Simulation summary

1. CdFe2(AsO4)2(OH)2 (space group P21/c): r2SCAN+U rigidity modulus 45 GPa, modulus of elasticity in tension 114 GPa
2. Y7ScO12 (space group C2/c): r2SCAN, of the electrons alone, at long wavelengths birefringence 0.004, refractive index n 1.953